Simulation summary

magnesium-doped HfO2 in the polar Pca2_1 phase, Mg on 3.12% of cation sites with compensating V_O on 1.56% of O sites, biaxially strained (+3%) (001) film, single Hf31MgO63 SQS, coherent polarization reversal, O-crossing path through Pbcm (cation planes traversed)
functional: r2SCAN+rVV10
V/N_cation at the transition state: 33.35 Å³
theoretical electronic band gap (at the transition state): 3.52 eV